Simulation summary

rhombohedral TiZrSnS6 (space group R-3), R-3-type order, 0% pairs of dissimilar atoms; r2SCAN+rVV10; ΔE vs. R3 order -10.11 meV per atom